{"formula": "hexagonal YZr3 intermetallic", "sg": "#194", "case": "(10-10) face, 11.4 Å film", "xc": "DFT (r2SCAN)", "DOS within ~0.2 eV of E_F [states/eV per atom]": 1.128}
{"formula": "orthorhombic Hf5ZrRu6 intermetallic", "sg": "#65", "case": "(0 1 0) face, 13.6 Å film", "xc": "hybrid DFT (HSE06)", "DOS within ~0.2 eV of E_F [states/eV per atom]": 0.420}
{"formula": "tetragonal YPt2Cu intermetallic", "sg": "#139", "case": "(1 0 0) face, 10.2 Å film", "xc": "r2SCAN+SOC", "remark": "doubtful", "DOS within ~0.2 eV of E_F [states/eV per atom]": 0.446}
{"formula": "hexagonal calcium platinum phosphide CaPtP", "sg": "#187", "case": "(11-20) face, 10.0 Å film", "xc": "v2-sregTM", "remark": "doubtful", "DOS within ~0.2 eV of E_F [states/eV per atom]": 0.402}